formula  symmetry  case  functional  remark  result
orthorhombic BaLaAuSeS$_{2}$  Cmcm  vacant barium site ($\mathrm{Vac_{Ba}}$)  r2SCAN+rVV10 with HSE06 band edges  -  unpaired electron count at charge -1 1; unpaired electron count at charge -2 0.00
orthorhombic Ba$_{5}$Si$_{2}$N$_{6}$  P2$_{1}$2$_{1}$2$_{1}$  vacant nitrogen site ($\mathrm{Vac_{N}}$), site at 0.16 0.74 0.71, multiplicity 4, Wyckoff letter a  r2SCAN with HSE06 band edges  further charges may be stable  E$_{ZPL}$ (electron capture, initial charge +2) 1.26 eV; reorganization energy for electron capture by the q = +2 defect 0.60 eV; average phonon energy ⟨ħω⟩ for electron trapping at a defect of charge +2 51 meV; lower limit of the Huang-Rhys parameter for electron capture at q = +2 11.7; classical barrier for electron capture by multiphonon emission at a center of charge +2 0.18 eV; PL peak position for radiative electron capture by the +2 charge state 0.66 eV
tetragonal Ti$_{2}$CN  P4/mmm  (100) surface plane, terminated by half a plane of TiC, with TiN beneath  r2SCAN meta-GGA  -  work function φ 3.71 eV
Ge  -  molybdenum in an interstitial position ($\mathrm{Mo_{i}}$), in the growth limit that most favours this defect  r2SCAN with HSE06 band edges  -  formation energy for E$_{F}$ in the middle of the band gap 4.39 eV
monoclinic CaFeO$_{3}$  P2$_{1}$/c  (010) surface plane, terminated by 2 O, with Ca beneath  r2SCAN meta-GGA  -  isotropic part of the surface stress tensor (positive for tension) 1.2 N/m
cubic PbSe$_{2}$  Pa-3  hydrogen in an interstitial position ($\mathrm{H_{i}}$), in the growth limit that most favours this defect  r2SCAN+rVV10 with HSE06 band edges  -  E$_{f}$(q = 0, E$_{F}$ = E$_{VBM}$) 0.65 eV; E$_{f}$(q = -1, E$_{F}$ = E$_{VBM}$) 0.65 eV
rutile MgF2  P42/mnm  Sc on Mg's site  HSE06 hybrid DFT  -  zero-phonon line energy E$_{ZPL}$ for capture of a hole by the defect with charge 0 7.68 eV; relaxation energy for hole capture in charge state 0 1.70 eV; avg. phonon energy (h⁺ capture at q = 0) 60 meV; lower bound on the HR factor for hole capture at charge 0 28.2; ΔE$_{b}$ (classical, nonradiative hole capture, q = 0) 5.26 eV; PL peak position for radiative hole capture by the 0 charge state 5.98 eV
ZnTe  -  $\mathrm{H_{i}}$ diffusion, +1 charge state  RPA+ on HSE06's orbitals  this method missed its lab check  activation energy for 3D migration 0.54 eV